First-principles data

4H-SiC (space group P6_3mc), oxygen-sulfur pair (O_i–S_C), 4H polytype, charge +1, spin 1/2, on the quasi-cubic site of C, about C1 symmetry by DD-PBE0 on HSE06 geometries (remark: this charge is never the stable one) -> total net spin on carbon atoms 0.77 electrons, total net spin on oxygen atoms 0.12 electrons, total net spin on sulfur atoms 0.00 electrons, total net spin on silicon atoms 0.11 electrons